compound & symmetry & case & experiment & method & remark & result \\
\hline
zirconium dodecaboride (ZrB₁₂) & Fm-3m & - & - & LDA & - & mean density of states in a window of roughly ±0.4 eV centred on EF 0.102 states/eV per atom \\
barium tin telluride (Ba₂SnTe₃) & P-3m1 & (11-20)-oriented surface, 4.8 Å slab & - & PBEsol & - & E_vac − E_VBM 4.10 eV \\
Ti2In5 & P4/mbm & (100) surface, 9.9 Å film & - & r2SCAN & - & average nearest-neighbor distance ⟨dNN⟩ 2.901 Å; separation of the film's two opposite outermost atomic planes 9.208 Å; minimum atomic pair distance r_min 2.847 Å \\
Pt-Cu-Sn compound Pt₄Cu₃Sn & I4/mmm & Nᵢ⁰ defect, 32-site supercell, all Δμ = 0 relative to the elemental phases & - & r2SCAN & - & defect formation enthalpy ΔHf 3.23 eV \\
Ca-Pd-In compound Ca₂PdIn & P4/mmm & Hᵢ⁰ defect, periodic cell with 32 atoms & - & vdW-DF-cx & - & mean density of states in a window of roughly ±0.4 eV centred on EF 0.514 states/eV per atom \\
barium uranium silver sulfide (Ba₃UAgS₆) & R-3c & - & - & r2SCAN & - & calculated occupied-unoccupied gap 1.375 eV \\
Sc-Pd-Ga compound ScPdGa₄ & P2₁/m & - & - & r2SCAN & - & unit-cell parameter a 4.112 Å; b-axis length 6.643 Å; c lattice constant 7.758 Å \\
MgCd₂ZnTe₃S & Cm & - & - & LDA & doubtful: it includes the strain energy of another functional's geometry & formation energy per atom -0.55 eV/atom \\
ScSeCl & Pmmn & two-dimensional (2D) nanosheet, 3-layer slab & - & LDA & doubtful & effective mass of electrons 0.69 m_e \\
Sb6SeTe8 & - & neutral Te vacancy (site 2 of 4) in a sheet, 30-atom cell & - & PBEsol & doubtful & E_vac − E_VBM 4.67 eV \\
FeB2O4 & C2/c & - & - & AK13 & not the ground state & largest local spin magnetic moment μ_spin 3.702 μB \\
Zr-Nb-Mn compound ZrNb₄Mn₅ & P4/mmm & - & - & MACE-MPA-0 (machine-learned potential) & - & formation energy per atom -0.14 eV/atom \\
VWGeSi₃ & Amm2 & - & - & SCAN & - & mean density of states in a window of roughly ±0.4 eV centred on EF 0.321 states/eV per atom \\
ilmenite-type nickel titanate & - & - & ordered moment = 2.25 μB (ilmenite, for Ni) & EV93 & not the ground state & largest local spin magnetic moment μ_spin 1.571 μB \\
Au2Ag12In5 & - & (100) film, about 13 Å thick (on the ordered crystal's own axes), with Sn for the outermost In & - & PBEsol & - & work function φ 4.37 eV \\
cubic perovskite strontium ferrate(IV) & Pm-3m & Fe_Sr⁰ defect, 35-site supercell, all Δμ = 0 relative to the elemental phases & - & r²SCAN+rVV10 & doubtful: it includes the strain energy of another functional's geometry & defect formation enthalpy ΔHf 5.95 eV \\
A15 Mo₃Al & Pm-3n & Fe_Mo defect, x_Fe = 16.7% & - & HSE06 & - & mean density of states in a window of roughly ±0.4 eV centred on EF 0.428 states/eV per atom \\
MgZn6S7 & R3m & N substituting for S (site 7 of 7), 1 in 21 & - & PBEsol & doubtful & net spin magnetisation per cell 0.398 μB; largest local spin magnetic moment μ_spin 0.120 μB \\
Ba-Sr-In-Al compound BaSr₄InAl₅ & P-6m2 & Mg_Al defect (3-fold site), sublattice concentration 1/20 & - & r2SCAN & - & mean density of states in a window of roughly ±0.4 eV centred on EF 0.542 states/eV per atom \\
Be12Nb & I4/mmm & neutral Be vacancy (14-fold site), 52-atom cell & - & r2SCAN & - & mean density of states in a window of roughly ±0.4 eV centred on EF 0.209 states/eV per atom \\
cupric oxide (CuO) & P4₂/mmc & Ge_O defect, x_Ge = 5% & - & PBEsol & - & mean density of states in a window of roughly ±0.4 eV centred on EF 0.510 states/eV per atom \\
Cd₂Zn₂S₃Te & R3m & - & - & PBEsol & - & G_Hill 18.24 GPa; Hill-averaged Young's modulus 49.58 GPa; C11 85.60 GPa; C12 42.84 GPa; C13 40.07 GPa; C33 114.0 GPa \\
Ti₂Mn₂Co₂GaAl & P-4m2 & Co_Ti⁰ defect (site 2 of 2), 32-site supercell, all Δμ = 0 relative to the elemental phases & - & r2SCAN & doubtful & defect formation enthalpy ΔHf 0.65 eV \\
barium bismuth oxide (Ba₃BiO) & R-3m & - & - & PBEsol & - & mean density of states in a window of roughly ±0.4 eV centred on EF 0.507 states/eV per atom \\